LAK on r²SCAN geometries gives a Ga atom (bonded to 4 O at 1.82 to 1.86 Å) in a-InGaZnO4 model prepared by cooling at 270 K/ps (defect-free quenched configuration #6) (remark: such values missed their lab check; a learned potential made the glass) a ⁷¹Ga QCC (C_Q) of 11.9 MHz.

LAK on r²SCAN geometries predicts that a Ga atom (bonded to 4 O; 3.51 Å from the defect) at interstitial H (charge +1; as a hydroxyl; nearest metals Ga at 2.4 Å, In at 2.5 Å, Ga at 2.6 Å, In at 2.7 Å and Ga at 2.8 Å) in amorphous In-Ga-O with In:Ga = 1:2 (remark: such values missed their lab check; a learned potential made the glass) has a ⁷¹Ga QCC (C_Q) of -20.8 MHz.

r²SCAN with semicore states predicts that a Ga atom (bonded to 4 O at 1.81 to 1.88 Å) in amorphous Ga-Zn-O with Ga:Zn = 2:1 (defect-free quenched configuration #2) (remark: such values missed their lab check; a learned potential made the glass) has a ⁷¹Ga QCC (C_Q) of -16.4 MHz.

HSE06 on r²SCAN geometries gives a Ga atom (bonded to 4 O; 3.42 Å from the defect) at an O vacancy holding one H (charge -1; as H on metal; the missing O was bonded to 2 In, 1 Ga and 1 Zn; nearest metals In at 1.5 Å, In at 1.8 Å, In at 2.6 Å, In at 2.8 Å and Ga at 3.4 Å) in non-crystalline In–Ga–Zn oxide with [In]:[Ga]:[Zn] = 2:3:1 (remark: such values missed their lab check; a learned potential made the glass; metals trap two of the electrons, and in HSE06 such forms are almost never as stable as charge +1; the sign means little, as η is near 1) a ⁷¹Ga QCC (C_Q) of -15.2 MHz.

LAK on r²SCAN geometries gives a Ga atom (bonded to 4 O at 1.79 to 1.93 Å) in amorphous In-Ga-O with In:Ga = 1:1 (defect-free quenched configuration #2) (remark: such values missed their lab check; a learned potential made the glass) a ⁷¹Ga QCC (C_Q) of 21.9 MHz.

LAK on r²SCAN geometries gives a Ga atom (bonded to 4 O; 3.28 Å from the defect) at an O vacancy holding one H (charge -1; as H on metal; the missing O was bonded to 1 In, 2 Ga and 1 Zn; nearest metals Ga at 1.6 Å, In at 1.8 Å, Ga at 2.1 Å, Zn at 2.6 Å and Zn at 3.6 Å) in non-crystalline In–Ga–Zn oxide with [In]:[Ga]:[Zn] = 1:2:1 (remark: such values missed their lab check; a learned potential made the glass; metals trap two of the electrons, and in HSE06 such forms are almost never as stable as charge +1) a ⁷¹Ga QCC (C_Q) of -9.9 MHz.

DFT-r2SCAN gives a Ga atom (bonded to 5 O at 1.85 to 2.19 Å) in non-crystalline In–Ga–Zn oxide with [In]:[Ga]:[Zn] = 1:3:2 (defect-free quenched configuration #1) (remark: such values missed their lab check; a learned potential made the glass) a ⁷¹Ga QCC (C_Q) of -14.5 MHz and a ηQ of 0.55.

DFT-r2SCAN predicts that a Ga atom (bonded to 4 O at 1.83 to 1.90 Å) in amorphous Ga2O3 (defect-free quenched configuration #2) (remark: such values missed their lab check; a learned potential made the glass) has a ⁷¹Ga QCC (C_Q) of -18.1 MHz and a ηQ of 0.33.

HSE06 on r²SCAN geometries predicts that a Ga atom (bonded to 4 O at 1.82 to 1.85 Å) in amorphous Ga-Zn-O with Ga:Zn = 5:1 (defect-free quenched configuration #2) (remark: such values missed their lab check; a learned potential made the glass) has a ⁷¹Ga QCC (C_Q) of 12.2 MHz.